optB88-vdW//rev-vdW-DF2 run on MoF5 on B-precovered Mo(110) (23.2 B/nm²), A = 1.12 nm² (remark: the same calculation in rev-vdW-DF2 missed its lab check on clean surfaces; a ligand has nearly left the adsorbed molecule) finished: adsorption energy, with more negative values meaning stronger binding = -2.15 eV